First-principles data

Task: estimate the DFT-r2SCAN result for an interlayer of fluorine (11.4 atoms/nm²) sandwiched between Si-terminated (111) surfaces of fluorite-structure CoSi2 (listed from the bottom up, close-packed rows parallel, the two leads aligned) (remark: an idealized interface; a lower structure may exist).
Answer: mean net atomic charge of interlayer F (Bader analysis) -0.87 e, d_min(F-Si) 1.59 angstrom and d_min(F-Co) 3.19 angstrom

Q: What does DFT-r2SCAN give for two hcp ruthenium(0001) electrodes joined by 12.3 fluorine atoms per square nanometre (listed from the bottom up, close-packed rows parallel) (remark: an idealized interface)?
A: The mean net atomic charge of interlayer F (Bader analysis) is -0.67 e and the d_min(F-Ru) is 2.05 angstrom.

Task: estimate the DFT-r2SCAN result for the fcc Cu(001)/Cu(001) interface with 7 × 10¹⁴ F atoms/cm² between the two sides (listed from the bottom up, close-packed rows parallel) (remark: an idealized interface).
Answer: mean net atomic charge of interlayer F (Bader analysis) -0.74 e and d_min(F-Cu) 2.09 angstrom

Q: What does DFT-r2SCAN give for MnP-type NiSi(010) with 12.3 F/nm² at its interface with another MnP-type NiSi(010) (listed from the bottom up, close-packed rows parallel) (remark: an idealized interface)?
A: The mean net atomic charge of interlayer F (Bader analysis) is -0.89 e, the d_min(F-Si) is 1.63 angstrom and the d_min(F-Ni) is 2.35 angstrom.

Q: What does DFT-r2SCAN give for a contact between two (111) faces of Al3Sc in the L12 structure with 8.1 fluorine atoms per square nanometer in between (listed from the bottom up, close-packed rows parallel, the two leads twinned) (remark: an idealized interface; a lower structure may exist)?
A: The mean net atomic charge of interlayer F (Bader analysis) is -0.88 e, the d_min(F-Al) is 1.80 angstrom and the d_min(F-Sc) is 1.94 angstrom.

Task: estimate the DFT-r2SCAN result for the bcc W(110) / 7 F atoms per nm² / fcc Cu(111) junction (listed from the bottom up, matched at 14:18 surface cells, strained by up to 1.3%, each crystal's close-packed rows turned from the last one's by 6°) (remark: an idealized interface; a lower structure may exist).
Answer: mean net atomic charge of interlayer F (Bader analysis) -0.71 e, d_min(F-Cu) 1.98 angstrom and d_min(F-W) 1.91 angstrom

Q: What does DFT-r2SCAN give for the fcc Rh(111) / 7.1 F atoms per nm² / fcc Rh(111) junction (listed from the bottom up, close-packed rows parallel, the two leads aligned) (remark: an idealized interface)?
A: The mean net atomic charge of interlayer F (Bader analysis) is -0.63 e and the d_min(F-Rh) is 2.02 angstrom.

Task: estimate the DFT-r2SCAN result for MnP-type PtSi(010) with 7.5 F/nm² at its interface with another MnP-type PtSi(010) (listed from the bottom up, close-packed rows parallel) (remark: an idealized interface).
Answer: mean net atomic charge of interlayer F (Bader analysis) -0.89 e, d_min(F-Si) 1.59 angstrom and d_min(F-Pt) 2.83 angstrom

Task: estimate the DFT-r2SCAN result for the C54-TiSi2(001)/F (6.8 nm⁻²)/C54-TiSi2(001) junction (listed from the bottom up, close-packed rows parallel, with a the shortest axis and c the longest) (remark: an idealized interface; a lower structure may exist).
Answer: mean net atomic charge of interlayer F (Bader analysis) -0.86 e, d_min(F-Si) 1.66 angstrom and d_min(F-Ti) 2.04 angstrom

Task: estimate the DFT-r2SCAN result for the C54 TiSi2(001) / 7.7 F atoms per nm² / bcc Mo(110) junction (listed from the bottom up, matched at 4:11 surface cells, strained by up to 2%, each crystal's close-packed rows turned from the last one's by 13°, with a the shortest axis and c the longest) (remark: an idealized interface; a lower structure may exist).
Answer: mean net atomic charge of interlayer F (Bader analysis) -0.82 e, d_min(F-Si) 1.63 angstrom, d_min(F-Ti) 1.96 angstrom and d_min(F-Mo) 2.17 angstrom